Simulation summary

[ωB97M-V//ωB97X-D3(BJ)] gaseous SbCl3(PMe3), name: trichloro(trimethylphosphine)antimony: Sb 5p contribution to the orbital occupied by the extra electron at the optimized anion geometry = 69 %, Cl 3p contribution to the orbital occupied by the extra electron at the optimized anion geometry = 25 %, share of the attached electron's orbital in the relaxed anion not accounted for by the isolated atoms' occupied shells = 4 %, root-mean-square orbital radius r_rms of the excess electron (relaxed anion) = 2.2 angstrom